DFT results

Hg$_{2}$Cd$_{3}$S$_{4}$Te (#44), -3% (100) biaxial strain by r²SCAN -> longest distance from Hg to its first shell of neighbours 2.767 Å, strain normal to the (100) plane 3.126 %